[r2SCAN meta-GGA] YWC2 (Pnma), (102) face: γ_surf = 1.92 J/m²